Computed values

Formula; Space group; Functional; Result
As5Te7I; Cm; hybrid DFT (HSE06); calculated least direct gap 0.78 eV
CsScI4; I-4; r2SCAN+rVV10; "density 4.15 g/cm³; cohesive energy 3.29 eV/atom"
Sc3Pd2Bi3; P3m1; r2SCAN+rVV10; formation energy -0.86 eV per atom
Li3AgTe4; Pnma; hybrid DFT (HSE06); calculated band gap 1.59 eV